Q: What does rev-vdW-DF2 give for adsorbed Mo(PF3)5 on Mo(110) with preadsorbed N at 4.6 atoms/nm² (slab cell with a surface area of 1.75 nm²) (remark: the layer rearranges into a higher form than its reference, and a lower one may exist; an adsorbed state may be short-lived; the search may have missed a lower arrangement of the layer)?
A: The Bader charge on the adsorbate (net) is -1.72 e, the work function shift upon adsorption is 0.44 eV and the wavenumber of the stiffest harmonic adsorbate mode is 858 cm-1.

Q: What does transition-state theory on rev-vdW-DF2//r2SCAN+rVV10 give for the reaction SiMe2(nOct)(NMe2) → C12H28NSi* + H* (by C-H scission; SiMe2(nOct)(NMe2) = (dimethylamino)dimethyl(octyl)silane) on clean (110) facet of W (A = 1.48 nm², P = 10 Pa) (remark: this method missed its lab check on sticking probabilities; crowded by its periodic images)?
A: The log10 of net reaction events per site per second at 150 °C, disregarding competing reactions is 4.2, the log10 of net reaction events per site per second at 250 °C, disregarding competing reactions is 4.2, the log10 of net reaction events per site per second at 350 °C, disregarding competing reactions is 4.2 and the log10 of net reaction events per site per second at 450 °C, disregarding competing reactions is 4.1.